SiH3Cl* → SiH3* + Cl* on Mo3Si(110), Si-terminated, 3.7 N(CH3)2 nm⁻² precoverage, simulation cell of 1.35 nm² in the surface plane; harmonic transition-state theory on RPBE//rev-vdW-DF2 (remark: an adsorbed state may be short-lived; the layer rearranges into a higher form than its reference, and a lower one may exist; the search may have missed a lower arrangement of the layer); log10 of the forward rate constant in s⁻¹ (200 °C) 3.3; log10 of the forward rate constant in s⁻¹ (300 °C) 5.1; log10 of the forward rate constant in s⁻¹ (400 °C) 6.4
reaction ZrBr4* + Al* → ZrBr3* + AlBr* on Al-terminated D023-ZrAl3(110); harmonic transition-state theory on RPBE//rev-vdW-DF2 (remark: the saddle is only one stage's, and another may be higher; the barrier may be too low, as DFT didn't follow the whole path; DFT didn't follow the whole path); log10 of the forward rate constant in s⁻¹ (200 °C, per site at unit coverages) 3.8; log10 of the forward rate constant in s⁻¹ (300 °C, per site at unit coverages) 5.4; log10 of the forward rate constant in s⁻¹ (400 °C, per site at unit coverages) 6.5; log10 of the backward rate constant in s⁻¹ (300 °C, per site at unit coverages) 8.9
WSi2(112) surface reaction WO2* → WO* + O* (tetragonal structure, Si-terminated slab, 12.1 at./nm² of preadsorbed O), simulation cell of 1.24 nm² in the surface plane; harmonic transition-state theory on r2SCAN+rVV10//rev-vdW-DF2 (remark: the same calculation in rev-vdW-DF2 missed its lab check on clean surfaces' barriers; the surface itself rearranges; the layer rearranges into a higher form than its reference, and a lower one may exist; an adsorbed state may be short-lived; may include a further rebuilding of the surface; no saddle, and the path may rise further); log10 of the forward rate constant in s⁻¹ (200 °C) -7.0; log10 of the forward rate constant in s⁻¹ (300 °C) -3.6; log10 of the forward rate constant in s⁻¹ (400 °C) -1.3
decomposition of surface-bound CHC(O)CHC(CH)O to surface-bound CHC(O)CC(CH)O and hydrogen adatom on Ir(100); harmonic transition-state theory on optB88-vdW//rev-vdW-DF2 (remark: the same calculation in rev-vdW-DF2 missed its lab check on barriers; the barrier may be far too high, as the top wasn't joined to the reactant; no saddle, as the path falls straight to the products); log10 of the forward rate constant in s⁻¹ (200 °C) 9.5; log10 of the forward rate constant in s⁻¹ (300 °C) 10.4; log10 of the forward rate constant in s⁻¹ (400 °C) 11.0; log10 of the backward rate constant in s⁻¹ (300 °C, per site at unit coverages) 4.3
Si2H6* dissociation to SiH3SiH2* + H* over F-precovered (15.4 nm⁻²), Si-terminated C54-TiSi2(111), simulation cell of 1.36 nm² in the surface plane; harmonic transition-state theory on RPBE//rev-vdW-DF2 (remark: the surface itself rearranges; the layer rearranges into a lower form than its reference; it may split as it lands; the layer has a lower arrangement that the search missed; counts from the reactant's rearranged layer; the top may be too high, as its layer is in a higher form than the reactant's; may include a further rebuilding of the surface; the reactant is unbound in this method, so this means little); log10 of the forward rate constant in s⁻¹ (200 °C) -12.5; log10 of the forward rate constant in s⁻¹ (300 °C) -8.4; log10 of the forward rate constant in s⁻¹ (400 °C) -5.5
reaction Rh(acac)3* → Rh(acac)2* + acac* on Rh(211) precovered with 5.6 NH per nm², 1.78 nm² cell, acac: acetylacetonate; harmonic transition-state theory on rev-vdW-DF2 (remark: this method missed its lab check on clean surfaces' barriers; DFT didn't follow the whole path; may be too fast, as any rise to the separated fragments isn't counted); log10 of the forward rate constant in s⁻¹ (200 °C) -2.6; log10 of the forward rate constant in s⁻¹ (300 °C) -0.1; log10 of the forward rate constant in s⁻¹ (400 °C) 1.6
reaction NbCp2* → Nb(Cp)* + (Cp)* on Si-terminated NbSi2(10-12); harmonic transition-state theory on optB88-vdW//rev-vdW-DF2 (remark: the same calculation in rev-vdW-DF2 missed its lab check on barriers; an adsorbate's ring lies on the surface, and has nearly left its metal); log10 of the forward rate constant in s⁻¹ (200 °C) 11.5; log10 of the forward rate constant in s⁻¹ (300 °C) 11.9; log10 of the forward rate constant in s⁻¹ (400 °C) 12.1
decomposition of surface-bound SiH3 to surface-bound SiH2 and hydrogen adatom on Pt(111); harmonic transition-state theory on rev-vdW-DF2 (remark: this method missed its lab check on barriers; the saddle is mainly another motion than the bond's breaking); log10 of the forward rate constant in s⁻¹ (200 °C) 12.0; log10 of the forward rate constant in s⁻¹ (300 °C) 12.0; log10 of the forward rate constant in s⁻¹ (400 °C) 12.0; log10 of the backward rate constant in s⁻¹ (300 °C, per site at unit coverages) 3.2
surface step CHNH2* → NH2* + CH* on aluminum/copper-terminated θ-CuAl2(101); harmonic transition-state theory on RPBE//rev-vdW-DF2; log10 of the forward rate constant in s⁻¹ (200 °C) 3.1; log10 of the forward rate constant in s⁻¹ (300 °C) 5.0; log10 of the forward rate constant in s⁻¹ (400 °C) 6.4; log10 of the backward rate constant in s⁻¹ (300 °C, per site at unit coverages) -1.0
reaction MoO(PhMe)* → MoO* + PhMe* on Mo(110); harmonic transition-state theory on r2SCAN+rVV10//rev-vdW-DF2 (remark: the same calculation in rev-vdW-DF2 missed its lab check on barriers; an adsorbate's ring lies on the surface, and has nearly left its metal; the saddle has no imaginary mode on a rigid slab); log10 of the forward rate constant in s⁻¹ (200 °C) 2.3; log10 of the forward rate constant in s⁻¹ (300 °C) 4.1; log10 of the forward rate constant in s⁻¹ (400 °C) 5.4
reaction SiH3CH3* → SiH2CH3* + H* on Si-terminated MnP-type RhSi(011) (axes b < a < c) precovered with 8.8 CH3 per nm², simulation cell of 1.58 nm² in the surface plane; harmonic transition-state theory on rev-vdW-DF2 (remark: this method missed its lab check on clean surfaces' barriers; the layer rearranges into a lower form than its reference; the layer has a lower arrangement that the search missed; the barrier may be too high, as the path starts above the reactants' lowest state; counts from the reactant's rearranged layer; the top may be too high, as its layer is in a higher form than the reactant's; the search may have missed a lower arrangement of the layer); log10 of the forward rate constant in s⁻¹ (200 °C) -3.1; log10 of the forward rate constant in s⁻¹ (300 °C) -0.8; log10 of the forward rate constant in s⁻¹ (400 °C) 0.7
Ta(CH3)3Cl2* → Ta(CH3)3Cl* + Cl* on Al3Ta(110), Al-terminated, 5.0 C2H5 nm⁻² precoverage, simulation cell of 1.4 nm² in the surface plane; harmonic transition-state theory on RPBE//rev-vdW-DF2 (remark: the barrier may be too high, as the path starts above the reactants' lowest state; the layer rearranges into a higher form than its reference, and a lower one may exist; may be too fast, as any rise to the separated fragments isn't counted; the reactant is unbound in this method, so this means little); log10 of the forward rate constant in s⁻¹ (200 °C) -4.4; log10 of the forward rate constant in s⁻¹ (300 °C) -1.3; log10 of the forward rate constant in s⁻¹ (400 °C) 0.9
AlH(CH3)2(ads) → Al(CH3)2(ads) + H(ads) on Al3Ti(110) (Al termination, I precoverage 6.4 nm⁻²), simulation cell of 1.4 nm² in the surface plane; harmonic transition-state theory on rev-vdW-DF2 (remark: this method missed its lab check on clean surfaces' barriers; the surface itself rearranges; the layer rearranges into a lower form than its reference; an adsorbed state may be short-lived; the layer has a lower arrangement that the search missed; the barrier may be far too high, as the path may not begin at the reactant's lowest pose; counts from the reactant's rearranged layer; the top may be too high, as its layer is in a higher form than the reactant's); log10 of the forward rate constant in s⁻¹ (200 °C) 9.0; log10 of the forward rate constant in s⁻¹ (300 °C) 9.6; log10 of the forward rate constant in s⁻¹ (400 °C) 10.0
the reaction HCOOH* → CHOH* + O* on Ru(10-15) precovered with 1.2 chd per nm², 1.69 nm² cell, chd: 1,3-cyclohexadiene; harmonic transition-state theory on r2SCAN+rVV10//rev-vdW-DF2 (remark: the same calculation in rev-vdW-DF2 missed its lab check on clean surfaces' barriers); log10 of the forward rate constant in s⁻¹ (200 °C) 5.2; log10 of the forward rate constant in s⁻¹ (300 °C) 6.5; log10 of the forward rate constant in s⁻¹ (400 °C) 7.5; log10 of the backward rate constant in s⁻¹ (300 °C, per site at unit coverages) -1.7
RuO4(ads) → RuO3(ads) + O(ads) on RuAl(100) (Al termination, H precoverage 16.7 nm⁻²), simulation cell of 1.07 nm² in the surface plane; harmonic transition-state theory on rev-vdW-DF2 (remark: this method missed its lab check on clean surfaces' barriers; the surface itself rearranges; the layer rearranges into a higher form than its reference, and a lower one may exist; the saddle has no imaginary mode on a rigid slab; may be too fast, as any rise to the separated fragments isn't counted); log10 of the forward rate constant in s⁻¹ (200 °C) 3.3; log10 of the forward rate constant in s⁻¹ (300 °C) 5.0; log10 of the forward rate constant in s⁻¹ (400 °C) 6.2
H2* → 2 H* on the (111) facet of NiSi, Ni/Si-terminated and precovered with 6.9 Cl per nm², simulation cell of 1.16 nm² in the surface plane; harmonic transition-state theory on RPBE//rev-vdW-DF2 (remark: DFT didn't follow the whole path); log10 of the forward rate constant in s⁻¹ (200 °C) 2.2; log10 of the forward rate constant in s⁻¹ (300 °C) 3.6; log10 of the forward rate constant in s⁻¹ (400 °C) 4.6; log10 of the reaction probability per collision from the gas (300 °C, if the layer doesn't block it) -8.9
the reaction AlH(CH3)2I* + Cu* → AlH(CH3)I* + Cu(CH3)* on Al/Cu-terminated η2-CuAl(001) (axes b < c < a); harmonic transition-state theory on rev-vdW-DF2 (remark: this method missed its lab check on barriers); log10 of the forward rate constant in s⁻¹ (200 °C, per site at unit coverages) 5.3; log10 of the forward rate constant in s⁻¹ (300 °C, per site at unit coverages) 6.5; log10 of the forward rate constant in s⁻¹ (400 °C, per site at unit coverages) 7.3; log10 of the backward rate constant in s⁻¹ (300 °C, per site at unit coverages) 2.4
Al(CH3)F(a) → AlF(a) + CH3(a) at the Al-terminated Ni2Al3(10-11) surface; harmonic transition-state theory on RPBE//rev-vdW-DF2 (remark: the barrier may be too low, as DFT didn't follow the whole path); log10 of the forward rate constant in s⁻¹ (200 °C) 7.5; log10 of the forward rate constant in s⁻¹ (300 °C) 8.4; log10 of the forward rate constant in s⁻¹ (400 °C) 9.1; log10 of the backward rate constant in s⁻¹ (300 °C, per site at unit coverages) 4.5
elementary step AlH(CH3)2* → Al(CH3)2* + H* on Al3Sc(111) (Al/Sc termination, I precoverage 5.2 nm⁻²), simulation cell of 1.16 nm² in the surface plane; harmonic transition-state theory on r2SCAN+rVV10//rev-vdW-DF2 (remark: the same calculation in rev-vdW-DF2 missed its lab check on clean surfaces' barriers; an adsorbed state may be short-lived); log10 of the forward rate constant in s⁻¹ (200 °C) 12.0; log10 of the forward rate constant in s⁻¹ (300 °C) 12.1; log10 of the forward rate constant in s⁻¹ (400 °C) 12.2
scission of surface-bound SiH(CH3)3 into surface-bound SiH(CH3)2 and CH3 on Cu(111); harmonic transition-state theory on RPBE//rev-vdW-DF2 (remark: a lower path, on which other bonds change too, may exist; only an estimate, as no saddle converged; the reactant is unbound in this method, so this means little); log10 of the forward rate constant in s⁻¹ (200 °C) -6.1; log10 of the forward rate constant in s⁻¹ (300 °C) -3.1; log10 of the forward rate constant in s⁻¹ (400 °C) -0.9
elementary step CoH(PF3)4* → Co(PF3)4* + H* on CoSi(100) (Co/Si termination, P precoverage 5.1 nm⁻²), simulation cell of 1.56 nm² in the surface plane; harmonic transition-state theory on r2SCAN+rVV10//rev-vdW-DF2 (remark: the same calculation in rev-vdW-DF2 missed its lab check on clean surfaces' barriers; the slab's lower magnetic state isn't used); log10 of the forward rate constant in s⁻¹ (200 °C) 2.0; log10 of the forward rate constant in s⁻¹ (300 °C) 3.9; log10 of the forward rate constant in s⁻¹ (400 °C) 5.2; log10 of the reaction probability per collision from the gas (300 °C) -8.8
SiH3CH3_ad → CH3_ad + SiH3_ad on Cl-precovered CoSi2(111) (Si-term., 9.9 Cl_ad/nm²), simulation cell of 1.12 nm² in the surface plane; harmonic transition-state theory on rev-vdW-DF2 (remark: this method missed its lab check on clean surfaces' barriers; the surface itself rearranges; the layer has a lower arrangement that the search missed; may include a further rebuilding of the surface; no saddle, and the path may rise further); log10 of the forward rate constant in s⁻¹ (200 °C) -21.6; log10 of the forward rate constant in s⁻¹ (300 °C) -15.2; log10 of the forward rate constant in s⁻¹ (400 °C) -10.7
Hf(NH)Br4*-to-Hf(HBr)NBr3* step over the Hf/N-terminated HfN(100) facet; harmonic transition-state theory on RPBE//rev-vdW-DF2 (remark: no saddle was found on the path); log10 of the forward rate constant in s⁻¹ (200 °C) -9.0; log10 of the forward rate constant in s⁻¹ (300 °C) -4.9; log10 of the forward rate constant in s⁻¹ (400 °C) -2.0
Al(CH3)2Cl* → Al(CH3)2* + Cl* on Al/Ni-terminated NiAl(110) with 3.2 preadsorbed CH2CHCH2 per nm², simulation cell of 0.94 nm² in the surface plane; harmonic transition-state theory on optB88-vdW//rev-vdW-DF2 (remark: the same calculation in rev-vdW-DF2 missed its lab check on clean surfaces' barriers; the saddle has no imaginary mode on a rigid slab; may be too fast, as any rise to the separated fragments isn't counted); log10 of the forward rate constant in s⁻¹ (200 °C) 7.1; log10 of the forward rate constant in s⁻¹ (300 °C) 8.1; log10 of the forward rate constant in s⁻¹ (400 °C) 8.8; log10 of the reaction probability per collision from the gas (300 °C, if the layer doesn't block it) -1.3